Calculated properties

Q: What does PET-MAD-S 1.6 (machine-learned potential) give for orthorhombic HfNb2C2 (Immm, #71)?
A: The compression modulus is 187 GPa.